Calculated properties

HSE06+rVV10 on r2SCAN+rVV10 geometries gives Nb adatom on a free-standing h-BN monolayer with a 21.8° 5-7 grain boundary with N-N bonds (where it lands from above, in a periodic sheet of 96 atoms) (remark: the cell has a second, opposite boundary) an E<sub>HOMO</sub> vs. vacuum level on the side with the atom of -4.08 eV and a LUMO level, with the atom-side vacuum level as zero of -1.84 eV.

r2SCAN+rVV10 gives one Nb atom on suspended single-layer 1H-WS<sub>2</sub> with a pair of neighbouring V_S in the upper face (where it lands from above, in a periodic sheet of 79 atoms) an E<sub>HOMO</sub> vs. vacuum level on the side with the atom of -4.92 eV and a LUMO level, with the atom-side vacuum level as zero of -4.40 eV.